With HSE, we obtain for potassium germyl (KGeH3) (space group #62) a computed band gap E_g of 3.74 eV. With G0W0 from r2SCAN, we obtain for L10 AuCu a G0W0 quasiparticle lifetime of electrons 2 eV above the Fermi level of 17.2 fs, a G0W0 electron inelastic mean free path at 2 eV of 26.8 nm, a G0W0 electron inelastic mean free path at 5 eV of 4.6 nm, a G0W0 quasiparticle lifetime of holes 2 eV below the Fermi level of 15.2 fs and an inelastic mean free path (IMFP) of 2 eV holes from G₀W₀ of 3.2 nm. Calculations on rhombohedral bismuth selenide with r2SCAN+rVV10 yield a magnetic moment per atom of 0.00 Bohr magnetons per atom. Calculations on Al4CoZnO8 (space group #216) with r2SCAN+U yield a phonon mean free path at 50% cumulative lattice thermal conductivity at room temperature (BTE, r2SCAN+U) of 106.2 nm and a four-phonon scattering fraction for heat-carrying modes at room temperature from the Boltzmann transport equation with r2SCAN+U of 3.0 %.